Calculated properties

At the PBEsol ΔSCF on r2SCAN+rVV10 geometries level, a surface Ga atom (bonded to 3 N, and to N of the adsorbate; 0.1 Å below the adsorbate-free surface's top heavy atom; one of 2 alike) beside reacted SiH(NMe2)3 (split into C4H13N2Si (on Ga and N) and C2H6N (on Ga)) on bare GaN(10-10) (coverage 1.01 per nm²) (remark: its lab check passed, but had no case like this; other products may be lower) shows a core-level Ga 2p3/2 binding-energy shift (relative to the substrate's own line) of 0.14 eV.
At the HSE06 ΔSCF on r2SCAN+rVV10 geometries level, a surface Ga atom (bonded to 3 As, and to C of the adsorbate; 0.3 Å below the adsorbate-free surface's top heavy atom) beside intact adsorbed Pt(MeCp)Me3 on bare GaAs (110) substrate (coverage 0.74 × 10¹⁴ cm⁻²) (remark: its lab check passed, but had no case like this; partly dissociated, with a bond stretched by over 18%) shows a core-level Ga 2p3/2 binding-energy shift (relative to the substrate's own line) of -0.28 eV.
At the PBEsol ΔSCF on r2SCAN+rVV10 geometries level, a surface Ga atom (bonded to 4 O, and to N of the adsorbate; 0.2 Å below the adsorbate-free surface's top heavy atom) beside reacted SiMe2(NMe2)2 (split into C4H12NSi (on Ga and O) and C2H6N (on Ga)) on clean β-Ga₂O₃(010) slab (coverage 0.73 × 10¹⁴ cm⁻²) (remark: its lab check passed, but had no case like this; the surface is metastable, as it has a lower form; other products may be lower) shows a core-level Ga 2p3/2 binding-energy shift (relative to the substrate's own line) of 0.06 eV.
According to r2SCAN ΔSCF on r2SCAN+rVV10 geometries, a surface Ga atom (bonded to 4 O; 1.7 Å below the adsorbate-free surface's top heavy atom) beside the adsorbed product of the step O-In(acac)2* + H2O → O-In(OH)(acac)* + Hacac (earlier: In(acac)3 binds at O-H and loses acac as Hacac) on amorphous InGaZnO₄ with 6.9 OH groups/nm² (coverage 0.86 × 10¹⁴ cm⁻²) (remark: its lab check passed, but had no case like this; one small patch, and a learned potential made the glass; the surface is metastable, as it has a lower form; the product may have lower forms) has a core-level Ga 2p3/2 binding-energy shift (relative to the substrate's own line) of -0.17 eV, an initial-state part of the Ga 2p3/2 shift (relative to the substrate's own line) of -0.44 eV and a final-state (screening) part of the Ga 2p3/2 shift (relative to the substrate's own line) of 0.27 eV.